| Compound | Symmetry | System | Theory | Remark | Result |
|---|---|---|---|---|---|
| YTaCo$_4$B$_4$ | P4/mmm | neutral missing B atom (4-fold site), 40-atom supercell | DFT-r2SCAN | - | mean outward displacement of first-shell atoms from the defect site 0.014 Å; largest displacement of a host atom 0.063 Å |
| Ti$_2$NbGe$_6$(001) surface | C222 | 20.2 Å thin film | vdW-DF2 | - | density of states within about 0.2 eV of the Fermi energy 0.575 states/eV per atom |
| Ca$_2$Pt$_2$Cd(010) surface | Immm | 8.7 Å thin film | BEEF-vdW | doubtful: it includes the strain energy of another functional's geometry | surface energy per unit area 0.93 J m-2 |
| sigma-nickel pyrophosphate(010) surface | - | 14.7 Å thin film | DFT-HSE06 | not the ground state | calculated E$_g$ 4.38 eV |
| Y$_2$RuFeSi$_2$ | P$\bar{4}$m2 | Ge incorporated on the Si sublattice, sublattice concentration 1/8 | DFT-HSE06 | - | density of states within about 0.4 eV of the Fermi energy 0.482 states/eV per atom |
| Sc$_2$SbBi(100) surface | Pbcm | 8.3 Å thin film | DFT-HSE06 | doubtful | electron affinity χ 4.23 eV |
| KSrBi | P63/mmc | - | DFT-HSE06 | doubtful: the gap is so narrow that the bands may be inverted | hole conductivity effective mass (directional harmonic mean) 0.064 mₑ |
| Sr$_3$CaAu$_8$Al$_4$ | Imm2 | - | PET-OMat-S (machine-learned potential) | - | average volume per atom 23.8 Å³/atom |